[MACE-MPA-0+D3(BJ) (machine-learned potential)] HfNiGe (F4̄3m, No. 216), -1% equibiaxial strain in (001) (remark: without LO-TO splitting): ω_max(Γ) = 238 cm-1
[SevenNet-l3i5 (machine-learned potential)] Pd3Bi2O2 (R-3m): lowest q = 0 optical phonon frequency ν_opt (minus sign if imaginary) = -54.68 cm-1
[PET-OMat-S (machine-learned potential)] Ga₃PSb₂ (P3m1, No. 156), pressurized to 1.5 GPa: mean atomic volume = 26.1 Å³ per atom
[PBE+D3(BJ)] SnZnO₂ (P4mm, No. 99), pressurized to 0.5 GPa: cell parameter a = 3.866 Å, lattice parameter c = 4.366 Å, ρ = 5.498 g/cc, mean NN distance = 2.068 Å, smallest first-neighbour distance of tin = 2.224 Å, largest Sn–ligand distance in the first coordination shell = 2.224 Å
[PET-OMAD-S (machine-learned potential)] Hf₂ZrTiO₈ (R3m, No. 160): mean atomic volume = 10.3 Å³ per atom
[PBE+D3(BJ)] VPtS2Se2 (C2/m): smallest first-neighbour distance of platinum = 2.390 Å, largest Pt–ligand distance in the first coordination shell = 2.547 Å
[r2SCAN] Ge₂SiC (P4̄m2, No. 115), +2% biaxial strain in (100), no Poisson relaxation: theoretical E_gap = 0.00 eV
[PBE+U] Na₂FeSe₂O₈ (C2/c, No. 15): maximum atom-resolved spin moment = 3.770 μ_B